SrNiCuGe (R3m)
functional: r²SCAN
formation energy: -0.35 eV per atom

ZrPaBa₂O₆ (P4/mmm, #123)
functional: r²SCAN
unscreened Drude plasma energy: 1.20 eV
lowest principal unscreened plasma frequency: 0.39 eV
lowest plasmon energy ħω_pl: 0.89 eV
optical transparency window width ΔE above the plasmon: 4.49 eV
solar absorptance at zero transmittance: 86 %
luminous transmittance of a 10 nm thick film: 95 %